Simulation summary

- TiSi<sub>2</sub>O<sub>6</sub> [C2, #5]: DFT-PBEsol density ρ 2.529 g cm⁻³, mean distance to the closest neighbouring atom 1.642 Å, lattice constant a 9.379 Å, unit-cell parameter b 4.944 Å, unit-cell parameter c 5.667 Å, lattice parameter β (conventional cell) 91.40 degrees
- ordered In<sub>0.75</sub>Al<sub>0.25</sub>P [P-43m, #215], +2.4% biaxial strain in the (001) plane: DFT (r2SCAN) density ρ 4.142 g cm⁻³, mean distance to the closest neighbouring atom 2.471 Å, smallest first-neighbour distance of phosphorus 2.413 Å, maximum first-shell bond length around phosphorus 2.570 Å, (001) out-of-plane strain -2.625 %
- Sc<sub>3</sub>BN<sub>4</sub> [R-3m, #166]: DFT-PBEsol density ρ 4.325 g cm⁻³, mean distance to the closest neighbouring atom 2.110 Å, lattice constant a 3.040 Å, unit-cell parameter c 29.02 Å, mean B-site bond distance (CN = 6) 1.990 Å
- TiWO5 [Pmma]: DFT-PBE density ρ 6.094 g cm⁻³, mean distance to the closest neighbouring atom 1.870 Å, lattice constant a 7.467 Å, unit-cell parameter b 3.774 Å, unit-cell parameter c 6.028 Å, mean Ti-site bond distance (CN = 5) 1.967 Å
- ordered Al<sub>0.75</sub>Ga<sub>0.25</sub>N [Pm-3m, #221], +1.5% biaxial strain in the (001) plane: DFT-PBEsol density ρ 4.909 g cm⁻³, mean distance to the closest neighbouring atom 2.024 Å, smallest first-neighbour distance of nitrogen 2.024 Å, maximum first-shell bond length around nitrogen 2.078 Å, (001) out-of-plane strain -1.167 %
- Nb2SeS [P-6m2]: DFT-PBE density ρ 7.365 g cm⁻³, mean distance to the closest neighbouring atom 2.552 Å, lattice constant a 3.353 Å, unit-cell parameter c 6.875 Å, mean Nb-site bond distance (CN = 7) 2.678 Å
- TiScN<sub>2</sub> [R-3m, #166]: DFT-PBEsol density ρ 4.975 g cm⁻³, mean distance to the closest neighbouring atom 2.141 Å
- ordered Ge<sub>0.875</sub>Sn<sub>0.125</sub> [Pmn2<sub>1</sub>, #31]: DFT (r2SCAN) density ρ 5.351 g cm⁻³, mean distance to the closest neighbouring atom 2.482 Å, lattice constant a 4.084 Å, unit-cell parameter b 13.47 Å, unit-cell parameter c 7.075 Å, mean Sn-site bond distance (CN = 4) 2.595 Å
- infinite-layer CuCaO<sub>2</sub>: DFT-PBEsol density ρ 4.881 g cm⁻³, mean distance to the closest neighbouring atom 2.054 Å, lattice constant a 3.825 Å, unit-cell parameter c 3.154 Å, mean Cu-site bond distance (CN = 4) 1.912 Å [measured: a = 3.85, c = 3.16 Å (tetragonal)]
- CoPd [P4/mmm], spins alternating (100) planes: DFT-PBE density ρ 10.26 g cm⁻³, mean distance to the closest neighbouring atom 2.648 Å
- Ni<sub>2</sub>Ti<sub>2</sub>TaSi<sub>3</sub> [Pm, #6]: DFT-PBEsol density ρ 7.236 g cm⁻³, mean distance to the closest neighbouring atom 2.390 Å, lattice constant a 4.425 Å, unit-cell parameter b 3.470 Å, unit-cell parameter c 7.171 Å, lattice parameter β (conventional cell) 94.64 degrees
- Ni<sub>9</sub>PtRuMn [P4mm, #99]: DFT-PBEsol density ρ 10.87 g cm⁻³, mean distance to the closest neighbouring atom 2.481 Å, lattice constant a 3.548 Å, unit-cell parameter c 10.67 Å, mean Ru-site bond distance (CN = 12) 2.499 Å